DFT results

Within transition-state theory on ωB97M-V//r2SCAN+rVV10, the reaction ethanedithiol → C2H5S2* + H* (by S-H scission; ethanedithiol = 1,2-ethanedithiol) on a-Al<sub>2</sub>O<sub>3</sub> (7.2 OH/nm²) (lateral cell area 1.11 nm², under 10 Pa of gas) (remark: r2SCAN+rVV10 missed its lab check on sticking probabilities; one patch of a glass that a learned potential made; the slab has a lower form; with estimated vibrations) is found to have a log10 k<sub>fwd</sub> (k<sub>fwd</sub> in s⁻¹, adsorbed reactant) at 250 °C of 4.1.
individual Cs atom on a free-standing 1H-MoS<sub>2</sub> membrane with a defect cut from its upper face by removing one Mo and three S atoms bonded to it was studied in HSE06+rVV10 on r2SCAN+rVV10 geometries (remark: not checked against measurements), where its activation energy for passing through the sheet from above, starting from the landing site equals 4.89 eV and its penetration barrier from below, relative to the landing site equals 4.90 eV.
the gas-phase ligand exchange Ru(EtCp)(dmpd) + AlH3 → RuH(EtCp) + AlH2(dmpd) (dmpd: 2,4-dimethylpentadienyl) was studied in transition-state theory with Eckart tunneling on ωB97M-V//ωB97X-D3(BJ) (remark: not checked against measurements; in ωB97M-V at 300 °C it's limited by the products' separation, so only an upper bound; one step's saddle wasn't found in DFT), where its log10 of the ratio of reaction rate to collision rate at 100 °C in the high-pressure limit equals -27.7, its log10 of the ratio of reaction rate to collision rate at 200 °C in the high-pressure limit equals -21.1, its log10 of the ratio of reaction rate to collision rate at 300 °C in the high-pressure limit equals -16.8 and its log10 of the ratio of reaction rate to collision rate at 400 °C in the high-pressure limit equals -13.8.
a single Ru adatom on Co(0001) with Zn in a quarter of its top layer was studied in r2SCAN+rVV10 (remark: not checked against measurements; the added element's arrangement is assumed), where its lowest hopping diffusion barrier equals 0.837 eV and its E<sub>exch</sub>, barrier for swapping with a top-layer atom equals 1.451 eV.
The band of the C-C stretch of CH bonded to two C and Hf (the higher in wavenumber of 2 such; 2 modes per cell) at the reacting site after the step O-Hf(C5H5)(NMe2)2* → O-HfH(C5H5)(NMe2)* + MeN=CH2 (earlier: HfCp(NMe2)3 binds at O-H and loses NMe2 as HNMe2) on α-cristobalite SiO<sub>2</sub>(101) with a single-silanol density of 4.9 nm⁻² (computational cell 1.6 nm² in area) was studied in rev-vdW-DF2 (remark: such values missed their lab check in r2SCAN+rVV10; the product may have lower forms), where its intensity-weighted mean harmonic frequency equals 1363 cm-1.
Within RPBE on r2SCAN+rVV10 geometries, one Al atom on free-standing monolayer 1H-MoS2 with two S vacancies, one in each face and as close as they can be, at 6% biaxial tension (remark: the same calculation in r2SCAN+rVV10 missed its lab check) is found to have an E<sub>ads</sub> at the most favorable site, referenced to the isolated atom, positive for binding of 3.38 eV, an energy at the penetration transition state, referenced to the free atom of -2.24 eV, a most favorable site energy, adatom on the perfect sheet as reference of -1.56 eV and a transition-state energy of through-layer migration, adatom on the pristine layer as reference of -0.43 eV.
The etch step *RhF2 + *F → RhF3(g) (the Rh is an adatom, and takes F from the terrace) on Rh(111) with 1.0 F/nm² on the terrace (periodic surface cell, 0.99 nm² in area) was studied in RPBE//r2SCAN+rVV10 (remark: not checked against measurements; a structure isn't fully relaxed; its electronic state is in doubt; r2SCAN+rVV10's magnetism here may be an artefact; the open-shell product is less sure), where its reaction energy to the separated products equals 2.31 eV, its E<sub>des</sub>(product) equals 1.90 eV and its desorption energy of the gas-phase product from its most stable adsorbed configuration found equals 2.43 eV.
O interstitial defect in amorphous InGaZnO<sub>4</sub>, cooling rate = 3 K/ps (at a site where it rests at charge 0 as a peroxide ion, with O bonded to Ga at 1.89 Å, Zn at 2.01 Å, Ga at 2.27 Å, and O bonded to Ga at 1.96 Å, Zn at 2.26 Å) was studied in HSE06 hybrid DFT (remark: a learned potential made the glass; not checked against measurements, and a related check on crystals missed; a single hole may be bound too weakly; one site in one model), where its E<sub>CBM</sub> - E(-/0) equals 1.01 eV, its E<sub>CBM</sub> - E(2-/-) equals 0.94 eV, its acceptor ionization energy (-/0) equals 1.57 eV and its E(2-/-) - E<sub>VBM</sub> equals 1.64 eV.